{"formula": "C14H11N5", "sg": "P-1", "xc": "r2SCAN+rVV10", "average Bader volume per C atom [Å^3]": 9.3, "average Bader volume per H atom [Å^3]": 6.2, "average Bader volume per N atom [Å^3]": 16.4}